First-principles data

With r²SCAN+rVV10, we obtain for ZrHfO4 in No. 47 a calculated smallest direct gap of 4.103 eV.

Calculations on BeMg3S2Te2 in No. 160 with DFT (PBEsol) yield a hole mass (harmonic mean over directions) of 0.438 m_e, a shear modulus (Hill average) of 17.29 GPa, a Young's modulus (Hill average) of 46.51 GPa, an elastic constant C11 of 79.86 GPa and an elastic constant C12 of 35.30 GPa.

Calculations on ZrC12 in Fm-3m with DFT (PBEsol) yield a volume of 6.9 Å³ per atom.

With optB86b-vdW, we obtain for TaNb6WC4 in P3m1 a density of states within about 0.4 eV of the Fermi level of 0.450 states/eV per atom.

With DFT (PBEsol), we obtain for YGe2TaO8 in No. 119 (uniaxial [001] strain of +4.5%, laterally clamped) a mean distance to the nearest neighbour of 1.857 Å, a shortest distance from Y to its first shell of neighbours of 2.217 Å and a longest distance from Y to its first shell of neighbours of 2.458 Å.

With DFT (PBEsol), we obtain for Sr2RuAgZn6 in No. 12 a lowest optical phonon at the zone centre (negative if imaginary) of 23.46 cm⁻¹.

With SCAN0, we obtain for PbMgSe2 in Pmc21 a calculated band gap of 3.16 eV.

With DFT (PBEsol), we obtain for BaSrPt2O6 in No. 156 a mean electron effective mass of 2.55 electron masses.

With PET-OMat-S (machine-learned potential), we obtain for Ti3VSi2N2 in No. 164 a volume of 12.1 Å³ per atom.

With hybrid DFT (HSE06), we obtain for SrTiAs2O8 in No. 15 (lattice parameters set to SrTiP2O8 values) a calculated smallest direct gap of 4.467 eV.

Calculations on Li2NiBr5 in No. 8 (biaxially strained by +1.6% in the (010) plane) with DFT (PBEsol) yield a net magnetic moment of 0.00 μB per atom.

Calculations on TaTi3C2Ge2 in No. 25 (uniaxially strained by +1.6% along [001]) with r²SCAN-L yield a calculated band gap of 0.00 eV.